At the hybrid DFT (HSE06) level, BeCd6Se7 (R3) shows a ΔHf of -0.76 eV atom⁻¹.
At the DFT (r2SCAN) level, AuCu5Mg8Ge2 (C2/m, no. 12) shows a cell volume per atom of 16.2 Å3/atom.
At the G0W0+BSE level, NbScO4 (I4_1/a, no. 88) shows an EB of the lowest-lying direct exciton of 0.837 eV, a lowest bright exciton energy of 4.884 eV and a n(589 nm) with excitonic effects of 2.284.
At the DFT (r2SCAN) level, Ca4Sr4Ba (I4/mmm, no. 139) shows a cell volume per atom of 51.4 Å3/atom.
At the PBEsol+DMFT level, MnSrSeO6 (P312, no. 149) (fixed SrMnSO6 cell) shows a highest long-lived on-site d-electron moment in the paramagnetic (PM) phase of 2.899 μB and a max. instantaneous d moment of 3.110 μB.
According to DFT (r2SCAN), Ru8Ir4AlTaTi2 (Fmm2, no. 42) has a cell volume per atom of 14.2 Å3/atom.
According to MVS, Ag3Cd (P6_3/mmc, no. 194) (+1.5% isotropic strain within the (0001) plane) has a near-Fermi-level density of states (DOS, window half-width ≈ 0.2 eV) of 0.252 states/eV per atom.
According to DFT (PBEsol), Pd3Si4 (C2/m, no. 12) (+2% isotropic strain within the (100) plane) has an E_strain of 8.569 meV/atom and a mean biaxial stress (tension positive) of 4.368 GPa.